MS2 gives K1 Na1 O3 Te1 (#143) (remark: doubtful: it includes the strain energy of another functional's geometry) an energy of mixing ΔE$_{mix}$ (reference states: K$_{2}$TeO$_{3}$ and Na$_{2}$TeO$_{3}$, both in space group P$\bar{3}$) of 24.16 meV per atom.